Simulation summary

- FeB-type manganese monoboride: PBEsol density of states within about 0.2 eV of the Fermi level 0.611 states/eV per atom, spin polarisation near the Fermi level 31.41 %, largest spin moment on one atom 1.757 μB
- ordered Cs0.5Li0.5I [P4/nmm]: r²SCAN static dielectric constant 8
- CuLi4NCl2 [Immm]: AM05 (remark: doubtful) hole mass (harmonic mean over directions) 1.060 m_e
- MgAu3B [Amm2]: HSE06 volume 17 Å³ per atom